Simulation summary

We ran transition-state theory on rev-vdW-DF2//r2SCAN+rVV10 on bis(ethylcyclopentadienyl)ruthenium adsorbed on a full inhibitor layer of 1-hexyne (bound by BuCCH → C6H9* + ½ H2; 6.1 per nm²), less one molecule per cell, on clean (111) facet of Cu (in-plane cell area 1.48 nm²) (remark: not checked against measurements; with estimated vibrations) and found that its log10 k$_{des}$ (k$_{des}$ in s⁻¹) for desorption of the intact molecule at 150 °C is 12.1.
We ran transition-state theory on optB88-vdW//r2SCAN+rVV10 on SiH2I2 adsorbed on a full inhibitor layer of (dimethylamino)trimethylsilane (bound by SiMe3(NMe2) + H* → SiC3H9* + C2H7N; 0.7 per nm²) on methylated a-SiO$_{2}$ representing SiOCH, with surface densities of 2.8 nm⁻² for Si-CH$_{3}$ and 1.4 nm⁻² for OH (in-plane cell area 1.45 nm²) (remark: not checked against measurements; one patch of a glass that a learned potential made; the slab may have a lower form; with estimated vibrations) and found that its log10 k$_{des}$ (k$_{des}$ in s⁻¹) for desorption of the intact molecule at 250 °C is 11.3 and its log10 k$_{des}$ (k$_{des}$ in s⁻¹) for desorption of the intact molecule at 400 °C is 12.5.
When MoCl5 adsorbed on a full inhibitor layer of octylphosphonic acid (bound by OctPO3H2 + NH2* → PC8H18O3* + NH3; 4.3 per nm²) on a-Si$_{3}$N$_{4}$ slab terminated by NH$_{2}$ (4.3 nm⁻²) and NH (4.3 nm⁻²) (in-plane cell area 1.16 nm²) is calculated with transition-state theory on HSE06-D3(BJ)//r2SCAN+rVV10 (remark: not checked against measurements; one patch of a glass that a learned potential made; the slab has a lower form; with estimated vibrations), the log10 k$_{des}$ (k$_{des}$ in s⁻¹) for desorption of the intact molecule at 250 °C is 12.1.
We ran transition-state theory on optB88-vdW//r2SCAN+rVV10 on bis(tert-butylimido)bis(dimethylamido)molybdenum adsorbed on a full inhibitor layer of 3-hexyne (bound by hexyne → C6H9* + ½ H2; 3.3 per nm²) on clean (110) facet of Mo (in-plane cell area 1.54 nm²) (remark: not checked against measurements; its electronic state is in doubt; with estimated vibrations) and found that its log10 k$_{des}$ (k$_{des}$ in s⁻¹) for desorption of the intact molecule at 150 °C is 9.2, its log10 k$_{des}$ (k$_{des}$ in s⁻¹) for desorption of the intact molecule at 250 °C is 11.3 and its log10 k$_{des}$ (k$_{des}$ in s⁻¹) for desorption of the intact molecule at 350 °C is 12.6.
We ran transition-state theory on r2SCAN+rVV10 on (cyclopentadienyl)tris(dimethylamido)hafnium adsorbed on a full inhibitor layer of HCOOH (bound by HCOOH → CHO2* + ½ H2; 7.4 per nm²) on clean (110) facet of W (in-plane cell area 1.48 nm²) (remark: not checked against measurements; with estimated vibrations) and found that its log10 k$_{des}$ (k$_{des}$ in s⁻¹) for desorption of the intact molecule at 150 °C is 11.9.
We ran transition-state theory on HSE06-D3(BJ)//r2SCAN+rVV10 on H2 adsorbed on amorphous Al2O3 with 7.2 OH per nm², carrying the product of MoCl5 → MoCl4* + Cl* (with one of the surface's O pulled off it and onto the Mo in the product's settled form, so that the unit has no bond to the surface) (1.11 nm² cell) (remark: not checked against measurements; one patch of a glass that a learned potential made; the precursor's own reaction is doubtful; the slab has a lower form) and found that its log10 k$_{des}$ (k$_{des}$ in s⁻¹) for desorption of the intact molecule at 150 °C is 12.0, its log10 k$_{des}$ (k$_{des}$ in s⁻¹) for desorption of the intact molecule at 250 °C is 12.0, its log10 k$_{des}$ (k$_{des}$ in s⁻¹) for desorption of the intact molecule at 350 °C is 12.0 and its log10 k$_{des}$ (k$_{des}$ in s⁻¹) for desorption of the intact molecule at 450 °C is 11.9.
We ran transition-state theory on r2SCAN+rVV10 on an inhibitor layer of pyridine (bound by pyridine → pyridine*) on Co native oxide surface model: wurtzite CoO(0001), 5.7 OH/nm², all bridging (A = 1.40 nm², θ = 0.7 molecules nm⁻²) (remark: this method missed its lab check on layers' densities and losses; this layer may not form) and found that its log10 k$_{des}$ (k$_{des}$ in s⁻¹) for desorption of the intact molecule at 150 °C is 6.3, its log10 k$_{des}$ (k$_{des}$ in s⁻¹) for desorption of the intact molecule at 250 °C is 8.3, its log10 k$_{des}$ (k$_{des}$ in s⁻¹) for desorption of the intact molecule at 350 °C is 9.7 and its log10 k$_{des}$ (k$_{des}$ in s⁻¹) for desorption of the intact molecule at 450 °C is 10.6.
We ran transition-state theory on optB88-vdW//r2SCAN+rVV10 on bis(2,4-dimethylpentadienyl)ruthenium adsorbed on a full inhibitor layer of butanethiol (bound by BuSH → C4H9S* + ½ H2; 5.7 per nm²), less one molecule per cell, on clean (0001) facet of Ru (in-plane cell area 1.57 nm²) (remark: not checked against measurements; with estimated vibrations) and found that its log10 k$_{des}$ (k$_{des}$ in s⁻¹) for desorption of the intact molecule at 150 °C is 9.9, its log10 k$_{des}$ (k$_{des}$ in s⁻¹) for desorption of the intact molecule at 250 °C is 11.6 and its log10 k$_{des}$ (k$_{des}$ in s⁻¹) for desorption of the intact molecule at 350 °C is 12.8.
We ran transition-state theory on rev-vdW-DF2//r2SCAN+rVV10 on HfCl4 adsorbed on a full inhibitor layer of CF3COOH (bound by CF3COOH + OH* → C2O2F3* + H2O; 4.2 per nm²), less one molecule per cell, on amorphous HfO$_{2}$ surface bearing 6.7 OH groups per nm² (in-plane cell area 1.19 nm²) (remark: not checked against measurements; one patch of a glass that a learned potential made; with estimated vibrations) and found that its log10 k$_{des}$ (k$_{des}$ in s⁻¹) for desorption of the intact molecule at 150 °C is 12.1.
When (2,4-dimethylpentadienyl)(ethylcyclopentadienyl)ruthenium adsorbed on a full inhibitor layer of pyridine (bound by pyridine → C5H4N* + ½ H2; 4.5 per nm²) on TiN (100), bare (in-plane cell area 1.78 nm²) is calculated with transition-state theory on r2SCAN+rVV10 (remark: not checked against measurements; with estimated vibrations), the log10 k$_{des}$ (k$_{des}$ in s⁻¹) for desorption of the intact molecule at 150 °C is 12.6.
We ran transition-state theory on ωB97M-V//r2SCAN+rVV10 on Si2Cl6 adsorbed on Si(100)-(2×1), with one H on each dimer atom (1.18 nm² cell) (remark: not checked against measurements) and found that its log10 k$_{des}$ (k$_{des}$ in s⁻¹) for desorption of the intact molecule at 150 °C is 10.8, its log10 k$_{des}$ (k$_{des}$ in s⁻¹) for desorption of the intact molecule at 250 °C is 12.1 and its log10 k$_{des}$ (k$_{des}$ in s⁻¹) for desorption of the intact molecule at 350 °C is 12.9.
When tricarbonyl(trimethylenemethane)ruthenium adsorbed on a full inhibitor layer of ethanol (bound by EtOH + OH* → C2H5O* + H2O; 4.7 per nm²) on amorphous Ta$_{2}$O$_{5}$ surface bearing 4.7 OH groups per nm² (in-plane cell area 1.27 nm²) is calculated with transition-state theory on r2SCAN+rVV10 (remark: not checked against measurements; one patch of a glass that a learned potential made; the slab has a lower form; with estimated vibrations), the log10 k$_{des}$ (k$_{des}$ in s⁻¹) for desorption of the intact molecule at 150 °C is 12.6.